Calculations on Ti3C2N(103) in Immm with DFT-r2SCAN yield a work function Φ of 3.69 eV.

Calculations on Nd3Bi7(010) in Immm with r2SCAN+rVV10 yield a work function Φ of 4.50 eV.

Calculations on the (001) surface of Mn2Pd3Sn in C2/m with DFT-r2SCAN yield a work function Φ of 3.90 eV.

Calculations on the (10-17) surface of Bi2Sb2S3 in R-3m with r2SCAN+rVV10 yield a work function Φ of 4.31 eV.

With DFT-r2SCAN, we obtain for CaNi3Zn2(30-31) in P6/mmm (no spin) a work function Φ of 3.76 eV.

With DFT-r2SCAN, we obtain for the (110) surface of Sc3CdN in Pm-3m a work function Φ of 2.69 eV.

Calculations on Ti4Sn(100) in P2_1/m with DFT-r2SCAN yield a work function Φ of 4.02 eV.

Calculations on Ti4Cr2Ge5(120) in Ibam with DFT-r2SCAN yield a work function Φ of 4.37 eV.

With DFT-r2SCAN, we obtain for HoCd4(001) in Imma a work function Φ of 4.08 eV.

Calculations on half-Heusler MnNiSb(110) in F-43m with DFT-r2SCAN yield a work function Φ of 4.54 eV.

With DFT-r2SCAN, we obtain for Ta5Ga3(310) in I4/mcm a work function Φ of 4.19 eV.

Calculations on the (110) surface of Zr5Rh in Cmcm with DFT-r2SCAN yield a work function Φ of 3.63 eV.

With DFT-r2SCAN, we obtain for gamma2-Cr5Al8(11-20) a work function Φ of 4.37 eV.

With r2SCAN+rVV10, we obtain for ErPbH(100) in P4/nmm a work function Φ of 3.20 eV.

With DFT-r2SCAN, we obtain for CrNiP(210) in Pnma a work function Φ of 4.69 eV.

Calculations on Y3Si(100) in Pnma with DFT-r2SCAN yield a work function Φ of 3.11 eV.

With DFT-r2SCAN, we obtain for the (114) surface of Ni2MnGa in I4/mmm a work function Φ of 4.40 eV.

Calculations on δ-AuSn(11-22) in P6_3/mmc with DFT-r2SCAN yield a work function Φ of 4.43 eV.

Calculations on the (011) surface of MnAl3 in Cmcm with DFT-r2SCAN yield a work function Φ of 4.18 eV.

With DFT-r2SCAN, we obtain for Pd9Si2(011) in Pnma a work function Φ of 4.65 eV.

Calculations on Ba2AgAu2(20-1) in C2/m with DFT-r2SCAN yield a work function Φ of 2.16 eV.

With DFT-r2SCAN, we obtain for the (010) surface of ReCoBe in Imma a work function Φ of 4.26 eV.

Calculations on the (111) surface of Heusler Cu2TiIn in Fm-3m with DFT-r2SCAN yield a work function Φ of 4.59 eV.

With DFT-r2SCAN, we obtain for Fe3Ni4Al(114) in I4/mmm a work function Φ of 4.87 eV.

Calculations on HfNi5(100) in F-43m with DFT-r2SCAN yield a work function Φ of 4.72 eV.

Calculations on the (10-12) surface of TiVGaN in P-3m1 with DFT-r2SCAN yield a work function Φ of 3.66 eV.

Calculations on Zr2TiC2(010) in C2/m with DFT-r2SCAN yield a work function Φ of 3.15 eV.

With DFT-r2SCAN, we obtain for the (111) surface of Ti6PdIn in Pm-3 a work function Φ of 3.60 eV.

Calculations on Ho4AlSe2(011) in Cmcm with r2SCAN+rVV10 yield a work function Φ of 2.84 eV.

With DFT-r2SCAN, we obtain for the (110) surface of Tc2FeAl3 in Pmmm a work function Φ of 4.39 eV.

With r2SCAN+rVV10, we obtain for hafnium pentatelluride(010) in Cmcm a work function Φ of 4.52 eV.

Calculations on the (010) surface of CaPrNi2O6 in P21/m with DFT-r2SCAN yield a work function Φ of 5.47 eV.